Computed values

| Formula | System | Method | Remark | Classical barrier for electron capture at charge state +1 (configuration-coordinate diagram) [eV] |
|---|---|---|---|---|
| baddeleyite-type HfO2 | Ag on the Hf site (AgHf), M_tot = 0 μ_B at q = +1, M_tot = 1 μ_B at q = 0 | HSE | one charge is never the lowest (negative U); the carrier changes its orbital on the way; one vibration describes it poorly; from an extrapolated curve; such barriers missed their lab check, and real ones can be far lower | 0.05 |